DFT results

We ran rev-vdW-DF2 on Ir(CH3C(O)CHC(CH2)O)(CO)2 adsorbed on Ir(100) and found that its shortest Ir_ads–Ir_surf distance is 2.64 angstrom, its shortest C-Ir distance (adsorbate C, surface Ir) is 2.01 angstrom, its shortest O-Ir distance (adsorbate O, surface Ir) is 2.17 angstrom, its max. C-C bond length (adsorbate) is 1.50 angstrom, its d$_{max}$(C-O) within the adsorbate is 1.34 angstrom and its Ir–O bond length in the adsorbate is 2.18 angstrom.